DFT results

HISS run on rhombohedral bismuth telluride finished: mean electron effective mass = 0.12 electron masses [experimental value: electron mass = 0.58 m_e (tetradymite, density-of-states)]
MS1 run on ullmannite-type BiIrSe, +1.6% [111] uniaxial strain, lateral dimensions fixed finished: mean electron effective mass = 0.37 electron masses
DFT (LDA) run on tetragonal xenon difluoride (XeF2) (space group I4/mmm, no. 139) finished: mean electron effective mass = 1.06 electron masses
DFT-PBEsol run on trigonal PbS6Zn5 (space group P3m1, no. 156) finished: mean electron effective mass = 0.85 electron masses
optB88-vdW run on tetragonal MoSe4Sr (space group I41/amd, no. 141) finished: mean electron effective mass = 0.46 electron masses
GLLB-SC run on monoclinic Cd4Pb2Se3Te3 (space group Cm, no. 8) finished: mean electron effective mass = 0.54 electron masses
r²SCAN+D3(BJ) run on C18H14O2Se2 (space group P-1) (remark: doubtful) finished: mean electron effective mass = 1.15 electron masses
DFT (LDA) run on triclinic C5H9NO6S (space group P-1, no. 2), under uniaxial strain of +3% in the [001] direction finished: mean electron effective mass = 6.06 electron masses
DFT-HSE06 run on H8N2ClF (space group F-43m), at 5 GPa finished: mean electron effective mass = 0.44 electron masses
r²SCAN+D3(BJ) run on monoclinic C2N4O4S3 (space group C2/c, no. 15), at 4.5 gigapascals finished: mean electron effective mass = 2.30 electron masses
DFT-r2SCAN run on tetragonal BaN2Zr (space group P4/nmm, no. 129), under uniaxial strain of +3% in the [001] direction finished: mean electron effective mass = 0.34 electron masses
DFT-r2SCAN run on trigonal H6LiNa2Rh (space group P-3m1, no. 164) finished: mean electron effective mass = 0.56 electron masses
DFT-HSE06 run on cubic H6Rb3Rh (space group Fm-3m, no. 225), at 6 gigapascals finished: mean electron effective mass = 0.55 electron masses
GLLB-SC run on monoclinic Br2IPb (space group C2/m, no. 12) (remark: doubtful) finished: mean electron effective mass = 1.01 electron masses
TPSS run on tetragonal MoO8Pb2W (space group I-4, no. 82), lattice parameters set to Ba2MoWO8 values finished: mean electron effective mass = 1.07 electron masses
SG4 run on monoclinic C3H9ClSi (space group P21/m, no. 11) finished: mean electron effective mass = 0.57 electron masses
r²SCAN+D3(BJ)-ATM run on monoclinic C22H18N4O6S2 (space group P21/c, no. 14), under uniaxial strain of +1% in the [100] direction (remark: doubtful) finished: mean electron effective mass = 5.02 electron masses
DFT-PBEsol run on rhombohedral Li7O6Ta (space group R3, no. 146), applied [11-20]–[1-100] shear of +3% (remark: doubtful) finished: mean electron effective mass = 2.54 electron masses
rVV10 run on triclinic C8H6N2O2Se4 (space group P-1, no. 2), lattice parameters set to C8H6N2O2S4 values finished: mean electron effective mass = 0.43 electron masses
rev-vdW-DF2 run on AgS2TaO7 (space group Cmcm), +0.8% biaxial strain in the (100) plane (remark: doubtful) finished: mean electron effective mass = 2.21 electron masses
DFT-r2SCAN run on orthorhombic Cd2Pb2SeTe3 (space group Amm2, no. 38) finished: mean electron effective mass = 0.28 electron masses
mTASK run on Cs2HgSe2 (space group C2/m), on the lattice of Cs2HgPo2 (remark: doubtful: a control may not isolate what it is meant to, or may not be quite as described) finished: mean electron effective mass = 0.92 electron masses
rev-vdW-DF2 run on rhombohedral GeHfO6Sn2 (space group R3, no. 146) finished: mean electron effective mass = 0.93 electron masses
DFT-r2SCAN run on trigonal Cd5S3Se3Zn (space group P3m1, no. 156), -2.25% biaxial strain parallel to (10-10), zero out-of-plane strain finished: mean electron effective mass = 0.14 electron masses
BLYP run on tetragonal LaO2TeY (space group I4mm, no. 107), -2.4% biaxial strain parallel to (001), zero out-of-plane strain finished: mean electron effective mass = 6.32 electron masses
DFT-r2SCAN run on triclinic C12H12N2Te2 (space group P-1, no. 2) finished: mean electron effective mass = 1.25 electron masses
HSE03 run on BePb3S4 (space group I-42m) finished: mean electron effective mass = 0.83 electron masses
DFT (LDA) run on CsMg4SbAs2 (space group P4/mmm) finished: mean electron effective mass = 0.30 electron masses
r²SCAN+D3(BJ) run on orthorhombic O3Ti (space group Cmcm, no. 63) (remark: doubtful) finished: mean electron effective mass = 2.96 electron masses
TPSS run on CdBe2HgS4 (space group I-42m) finished: mean electron effective mass = 0.22 electron masses
DFT-r2SCAN run on C2H12B2N2 (space group P21/c) (remark: doubtful) finished: mean electron effective mass = 1.26 electron masses
DFT-PBEsol run on ZnPb4S3Se2 (space group I4/mmm) finished: mean electron effective mass = 0.33 electron masses